First-principles data

Compound  Case  Functional  Remark  E$_{removal}$ (easiest site found, any ligands from the surface) [eV]
Ge(100)-(2×1), with one H on each dimer atom, after replacing 3.1 H per nm² by Br  removal of one surface atom as GeBr2(g), 1.28 nm² cell  RPBE//r2SCAN+rVV10  not checked against measurements; an upper bound  2.49